Calculated properties

surface-bound MoOCl3 on silicon-terminated tetragonal MoSi2(112) was studied in r²SCAN+rVV10//rev-vdW-DF2 (remark: the same calculation in rev-vdW-DF2 missed its lab check on binding energies; some starts fell apart, so it may be short-lived), where its harmonic free energy of adsorption at 10 Pa (200 °C) equals -1.84 eV, its harmonic free energy of adsorption at 10 Pa (300 °C) equals -1.53 eV and its harmonic free energy of adsorption at 10 Pa (400 °C) equals -1.22 eV. Within RPBE//rev-vdW-DF2, the NH3/W(110) adsorption system (remark: the same calculation in rev-vdW-DF2 missed its lab check on binding energies) is found to have a harmonic free energy of adsorption at 10 Pa (200 °C) of 0.38 eV, a harmonic free energy of adsorption at 10 Pa (300 °C) of 0.59 eV and a harmonic free energy of adsorption at 10 Pa (400 °C) of 0.81 eV.